SiH₂⁻ + Br dissociation channel of electron attachment to an isolated SiH₂Br molecule | PBE0-D3(BJ)//ωB97X-D3(BJ) (remark: not checked against measurements) | thermochemical reaction threshold ΔE(0 K) 1.99 eV